DFT results

[PET-MAD-S 1.6 (machine-learned potential)] trigonal Sn₃SiGe₄ (P3m1), +1.5% (0001) biaxial strain: mean atomic volume = 27.8 A^3/atom
[GGA-PBEsol] AuIn2Sb2 (P-1), +1.5% biaxial strain in the (001) plane: computed E_gap = 0.00 eV
[GGA-PBEsol] tetragonal Fe₂Co₃Ni₃ (P4mm): D(E) averaged from about 0.2 eV below to about 0.2 eV above EF = 0.812 states/eV per atom, spin polarisation near the Fermi level = -52.92 %, maximum site-projected spin moment = 2.691 μ_B
[MACE-MPA-0 (machine-learned potential)] cubic Al₄Sb₃P (P4̄3m), cell parameters taken from Ga₄Sb₃P: modulus of rigidity (Hill average) = 28.74 GPa, Hill Young's modulus EH = 73.83 GPa, c11 = 83.23 GPa, c12 = 44.00 GPa, c44 = 37.13 GPa, Poisson's ratio (Voigt–Reuss–Hill average) = 0.284